DFT results

1. clean Mo(110) surface, reaction Mo(PhEt)2 → C16H19Mo* + H* (by C-H scission; Mo(PhEt)2 = bis(ethylbenzene)molybdenum) at a full inhibitor layer of acetic acid (bound by AcOH → C2H3O* + O* + ½ H2; 3.9 per nm²), less one molecule per cell,, 1.54 nm² cell: r2SCAN+rVV10 (remark: an unconfirmed saddle; the inhibitors move aside, over an unknown barrier) Bader net atomic charge of the reacting Mo at the saddle point 0.51 e, Bader net atomic charge of the reacting C at the saddle point -0.38 e, Bader net atomic charge of the reacting H at the saddle point -0.20 e